Computed values

1. ordered MgBr0.5I1.5 [Pm], two-dimensional structure, 1 layer: PET-MAD-S 1.6+D3(BJ) (machine-learned potential) formation energy -1.52 eV per atom
2. NbPt12Zn3 [P4/mmm], Al substituting for Pt (site 1 of 5), 1 in 24: r2SCAN substitution energy -0.27 eV
3. BaPtGaPbGe [Aem2]: TM (remark: doubtful: it includes the strain energy of another functional's geometry) formation energy -0.58 eV per atom
4. arsenic(V) sulfide [C2/c], selenium on the sulfur site (Se_S) (site 2 of 3), 5% Se: HSE06+D3(BJ) calculated widest gap near the Fermi level 2.038 eV, calculated gap between filled and empty levels 2.038 eV; vs measured: undoped As2S5 (amorphous): optical gap = 2.2 eV (optical absorption edge)
5. RbMgAuTe2 [Cmme]: MACE-MPA-0 (machine-learned potential) volume 35.7 Å³ per atom
6. NaGaGeO4 [I-4], N substituting for O, 1 in 20: HSE06 calculated widest gap near the Fermi level 3.340 eV, calculated gap between filled and empty levels 3.340 eV, net spin moment of the cell 1 μB, largest spin moment on one atom 0.690 μB
7. Zr6BI12 [R-3], lead on the zirconium site (Pb_Zr), 1 in 12: PBEsol (remark: doubtful: the average over energy may be far from the value at the Fermi level itself, and can even change the other way) density of states within about 0.4 eV of the Fermi level 0.141 states/eV per atom
8. full-Heusler TiNi2Sn: WC density of states within about 0.2 eV of the Fermi level 0.659 states/eV per atom, mean Fermi velocity 3.000 10⁵ m/s
9. silver tetrachloroaurate [C2/c], two-dimensional structure, 2 layers: HSE06+D3 electron affinity 5.59 eV
10. Pb8Se3S3Te2 [F222]: r2SCAN (remark: doubtful) hole mass (harmonic mean over directions) 0.128 m_e
11. Ir3Co [R-3m], (11-20) surface, 4.0 Å film: BEEF-vdW (remark: doubtful: it includes the strain energy of another functional's geometry) surface energy 2.72 J/m²
12. Hf4ZrC2N3 [C2/m], (100) surface, 4.7 Å film: HSE12 work function 4.19 eV
13. R-niobium(V) oxide [C2/m], (010) surface, 5.7 Å film: r²SCAN+D3(BJ) electron affinity 3.63 eV; vs measured: Nb2O5 (phase not stated): electron affinity = 4.33 eV
14. Zr3Ta3SiGe2 [P-6]: r2SCAN volume 18.3 Å³ per atom
15. huntite-type TbAl3B4O12: HSE06 calculated gap between filled and empty levels 6.364 eV, largest spin moment on one atom 5.888 μB
16. CdSnZnO3 [P21/m], (010) surface, 4.4 Å film: HISS calculated band gap 3.06 eV
17. Ni5GeAs2, (001) slab, about 11 Å thick (on the ordered crystal's own axes), with Sb for the outermost As: PBEsol density of states within about 0.2 eV of the Fermi level 0.621 states/eV per atom
18. B2 TiRu [Pm-3m]: optPBE-vdW density of states within about 0.4 eV of the Fermi level 0.325 states/eV per atom
19. lutetium oxyselenide [P-3m1], (11-20) surface, 7.4 Å film: r2SCAN calculated smallest direct gap 2.466 eV
20. Rh3In [I4/mmm], (100) surface, 5.9 Å film: rev-vdW-DF2 calculated band gap 0.00 eV
21. Ca4Pd2N [I4/mmm], (100) surface, 7.0 Å film: r2SCAN work function 2.76 eV
22. Fe4RhPt [P2/m]: LDA calculated band gap 0.00 eV
23. Dy2CuGa [P4/mmm]: PBEsol (remark: not the ground state) lattice constant a 3.452 Å, lattice constant c 7.056 Å, density 9.052 g/cm³, mean distance to the nearest neighbour 2.992 Å, shortest distance between two atoms 2.972 Å
24. In4P2AsSb [Cm], neutral P-on-Sb antisite (site 2 of 2), 32-atom cell, from the pure elements: SG4 (remark: doubtful: it includes the strain energy of another functional's geometry) formation energy -0.23 eV
25. Ti4MoCo3 [P4/mmm]: vdW-DF-C09 density of states within about 0.2 eV of the Fermi level 0.922 states/eV per atom
26. Cs3TlK4S4 [Pm]: PBEsol formation energy -0.97 eV per atom
27. MgZn2SSe2 [I-4m2], neutral sulfur antisite on the magnesium site (S_Mg), 54-atom cell: DD-r²SCANH calculated widest gap near the Fermi level 2.499 eV, calculated gap between filled and empty levels 2.499 eV
28. In4Al2NP5 [Pm], tin on the phosphorus site (Sn_P) (site 4 of 5), 1 in 10: r2SCAN (remark: doubtful) substitution energy 2.34 eV
29. Li4Ba2SrCaP4 [C2/m]: SevenNet-0 (machine-learned potential) volume 23.2 Å³ per atom
30. NaCl-type lutetium monosulfide: SOGGA density of states within about 0.4 eV of the Fermi level 0.372 states/eV per atom
31. BiSbSi2O7 [C2]: HSE06 calculated band gap 3.35 eV
32. V2WSi6 [C222], (001) surface, 12.7 Å film: r2SCAN work function 4.10 eV